Computed values

| Formula | Case | Theory | Remark | Result |
|---|---|---|---|---|
| the reaction AlH3(N(CH3)3)* → AlH3* + N(CH3)3* on Ru(0001) precovered with 11.8 F per nm² | 1.02 nm² cell | RPBE//rev-vdW-DF2 | any barrier to entering the layer is left out; only an estimate, as no saddle converged | transition-state energy relative to the gas-phase reactant -1.05 eV |
| the reaction HCOOH* → COOH* + H* on Mo(110) precovered with 5.3 I per nm² | 1.12 nm² cell | optB88-vdW//rev-vdW-DF2 | the same calculation in rev-vdW-DF2 missed its lab check on clean surfaces' barriers; the barrier may be too high, as the path starts above the reactants' lowest state; the layer rearranges into a higher form than its reference, and a lower one may exist; any barrier to entering the layer is left out | transition-state energy relative to the gas-phase reactant -0.41 eV |
| CH3OH* → CH2OH* + H*, Rh(111), 2.5 Me-amd nm⁻² precoverage | 1.57 nm² cell, Me-amd: N,N'-dimethylacetamidinate | optB88-vdW//rev-vdW-DF2 | the same calculation in rev-vdW-DF2 missed its lab check on clean surfaces' barriers; any barrier to entering the layer is left out | transition-state energy relative to the gas-phase reactant 0.09 eV |
| reaction AlH3(N(CH3)3)* → AlH3* + N(CH3)3* on Al-terminated Al3Ta(110) precovered with 7.2 Br per nm² | A = 1.4 nm² | rev-vdW-DF2 | this method missed its lab check on clean surfaces' barriers; the layer has a lower arrangement that the search missed; the surface itself rearranges; may include a further rebuilding of the surface; the saddle is mainly another motion than the bond's breaking | transition-state energy relative to the gas-phase reactant -0.42 eV |
| reaction SiH3CH3* → CH3* + SiH3* on Ru/Si-terminated CsCl-type RuSi(110) precovered with 13.4 O per nm² | A = 0.97 nm² | rev-vdW-DF2 | this method missed its lab check on clean surfaces' barriers; the layer has a lower arrangement that the search missed; the surface itself rearranges; counts from the reactant's rearranged layer; the top may be too high, as its layer is in a higher form than the reactant's; may include a further rebuilding of the surface | transition-state energy relative to the gas-phase reactant 3.56 eV |
| the reaction Ir(MeCp)(cod)* → Ir(cyclo[CCH2CH2CHCHCH2CH2CH])(MeCp)* + H* on Ir(211) precovered with 7.7 O per nm² | 1.82 nm² cell, cod: 1,5-cyclooctadiene | rev-vdW-DF2 | this method missed its lab check on clean surfaces' barriers | transition-state energy relative to the gas-phase reactant -0.39 eV |
| the reaction Al(dmap)(CH3)2* → Al(CH3)2* + dmap* on Ni(111) | dmap: 1-dimethylamino-2-propoxide | optB88-vdW//rev-vdW-DF2 | the same calculation in rev-vdW-DF2 missed its lab check; only an estimate, as no saddle converged; further bonds break past the saddle | transition-state energy relative to the gas-phase reactant -0.12 eV |
| the reaction Si3H8* → SiH3SiH2* + SiH3* on Si-terminated PtSi(011) (axes b < a < c) precovered with 4.4 PF3 per nm² | 1.58 nm² cell | RPBE//rev-vdW-DF2 | the layer has a lower arrangement that the search missed; the layer rearranges into a lower form than its reference; the search may have missed a lower arrangement of the layer; only an estimate, as no saddle converged | transition-state energy relative to the gas-phase reactant 0.77 eV; transition-state energy relative to that on the clean surface, both referenced to the gas phase -0.38 eV |
| the reaction RuCp2* → Ru(cyclo[CCHCHCHCH])(Cp)* + H* on Al-terminated RuAl(100) precovered with 16.1 H per nm² | 1.61 nm² cell | r2SCAN+rVV10//rev-vdW-DF2 | the same calculation in rev-vdW-DF2 missed its lab check on clean surfaces' barriers; the barrier may be too high, as the path starts above the reactants' lowest state; the barrier may be too low, as DFT didn't follow the whole path; any barrier to entering the layer is left out | transition-state energy relative to the gas-phase reactant -0.94 eV |
| Cl transfer to the surface (WCl6* → WCl5* + Cl*) on the Si-terminated (112) slab of tetragonal WSi2 with a preadsorbed I layer of 4.8 atoms nm⁻² | A = 1.24 nm² | optB88-vdW//rev-vdW-DF2 | the same calculation in rev-vdW-DF2 missed its lab check on clean surfaces' barriers; the saddle has no imaginary mode on a rigid slab; the layer rearranges into a higher form than its reference, and a lower one may exist | transition-state energy relative to the gas-phase reactant -0.37 eV |
| reaction SiH2Cl2* → SiH2Cl* + Cl* on Si-terminated CoSi2(111) precovered with 2.7 Me-amd per nm² | 1.49 nm² cell, Me-amd: N,N'-dimethylacetamidinate | optB88-vdW//rev-vdW-DF2 | the same calculation in rev-vdW-DF2 missed its lab check on clean surfaces' barriers; the layer has a lower arrangement that the search missed; the barrier may be too low, as DFT didn't follow the whole path; any barrier to entering the layer is left out | transition-state energy relative to the gas-phase reactant -0.82 eV |
| H transfer to the surface (Si3H8* → SiH3SiHSiH3* + H*) on the Si-terminated (112) slab of tetragonal MoSi2 with a preadsorbed Cl layer of 8.1 atoms nm⁻² | A = 1.24 nm² | RPBE//rev-vdW-DF2 | the layer has a lower arrangement that the search missed; the surface itself rearranges; the layer rearranges into a higher form than its reference, and a lower one may exist; may include a further rebuilding of the surface | transition-state energy relative to the gas-phase reactant 3.03 eV; transition-state energy relative to that on the clean surface, both referenced to the gas phase 2.33 eV |
| reaction SiH3CH3* → CH3* + SiH3* on Ni-terminated δ-Ni2Si(100) (axes b < a < c) precovered with 2.9 CH2CHCH2 per nm² | A = 1.05 nm² | r2SCAN+rVV10//rev-vdW-DF2 | the same calculation in rev-vdW-DF2 missed its lab check on clean surfaces' barriers; the barrier may be too high, as the path starts above the reactants' lowest state; the layer rearranges into a higher form than its reference, and a lower one may exist; an earlier saddle may be higher | transition-state energy relative to the gas-phase reactant -0.10 eV |
| reaction Ti(N(CH3)2)2Cl2* → Ti(N(CH3)2)Cl2* + N(CH3)2* on Al-terminated γ-TiAl(110) precovered with 6.6 H per nm² | A = 1.37 nm² | r2SCAN+rVV10//rev-vdW-DF2 | the same calculation in rev-vdW-DF2 missed its lab check on clean surfaces' barriers; the energy of spin polarization is rev-vdW-DF2's; counts from the reactant's rearranged layer; the slab's lower magnetic state isn't used | transition-state energy relative to the gas-phase reactant -1.94 eV; transition-state energy relative to that on the clean surface, both referenced to the gas phase -0.19 eV |
| reaction ScCp3* → Sc(cyclo[CCHCHCHCH])Cp2* + H* on Al/Sc-terminated Al3Sc(111) precovered with 2.5 CH3CH(CH2)CH3 per nm² | A = 2.03 nm² | RPBE//rev-vdW-DF2 | any barrier to entering the layer is left out | transition-state energy relative to the gas-phase reactant 1.70 eV |
| reaction EtCpH* → (EtCp)* + H* on Ni/Si-terminated NiSi(111) precovered with 1.9 (EtCp) per nm² | 1.54 nm² cell, EtCpH: 1-ethylcyclopentadiene | RPBE//rev-vdW-DF2 | any barrier to entering the layer is left out | transition-state energy relative to the gas-phase reactant 0.50 eV |
| the reaction Ni(tmeda)Cl2* → NiCl2* + tmeda* on Al/Ni-terminated NiAl(110) precovered with 3.0 CH3CH(CH2)CH3 per nm² | 1.64 nm² cell, tmeda: tetramethylethylenediamine | r2SCAN+rVV10//rev-vdW-DF2 | the same calculation in rev-vdW-DF2 missed its lab check on clean surfaces' barriers; the path may rise further; any barrier to entering the layer is left out; only an estimate, as no saddle converged; may be bound too weakly, as this method favours another spin | transition-state energy relative to the gas-phase reactant -0.49 eV |
| fragmentation of surface-bound Al(CH3)2Cl into Al(CH3)Cl and CH3 adsorbates on Al-terminated Al3Ti(110) after preadsorption of 6.4 × 10¹⁴ I atoms/cm² | A = 1.4 nm² | r2SCAN+rVV10//rev-vdW-DF2 | the same calculation in rev-vdW-DF2 missed its lab check on clean surfaces' barriers; the layer has a lower arrangement that the search missed; the barrier may be too high, as the path starts above the reactants' lowest state; the surface itself rearranges; counts from the reactant's rearranged layer; the top may be too high, as its layer is in a higher form than the reactant's; DFT didn't follow the whole path | transition-state energy relative to the gas-phase reactant 1.30 eV |
| the reaction SiH2I2* → SiHI2* + H* on Si-terminated MnP-type RhSi(011) (axes b < a < c) precovered with 10.1 F per nm² | 1.58 nm² cell | rev-vdW-DF2 | this method missed its lab check on clean surfaces' barriers; the layer has a lower arrangement that the search missed; the barrier may be too high, as the path starts above the reactants' lowest state; the surface itself rearranges; counts from the reactant's rearranged layer; the top may be too high, as its layer is in a higher form than the reactant's; may include a further rebuilding of the surface | transition-state energy relative to the gas-phase reactant 0.87 eV |
| the reaction Ti(N(CH3)2)4* → Ti(CH3NCH2)(N(CH3)2)3* + H* on Si-terminated C54-TiSi2(111) precovered with 8.8 Cl per nm² | 1.82 nm² cell | RPBE//rev-vdW-DF2 | the layer has a lower arrangement that the search missed; the surface itself rearranges; the layer rearranges into a higher form than its reference, and a lower one may exist; may include a further rebuilding of the surface | transition-state energy relative to the gas-phase reactant 3.53 eV |
| splitting of surface-bound MoI4 into adsorbed MoI3 and one iodine adatom on the silicon-terminated (110) face of Mo3Si precovered with 14.8 hydrogen atoms per square nanometer | A = 1.35 nm² | r2SCAN+rVV10//rev-vdW-DF2 | the same calculation in rev-vdW-DF2 missed its lab check on clean surfaces' barriers; the layer rearranges into a higher form than its reference, and a lower one may exist | transition-state energy relative to the gas-phase reactant -2.71 eV; transition-state energy relative to that on the clean surface, both referenced to the gas phase 0.80 eV |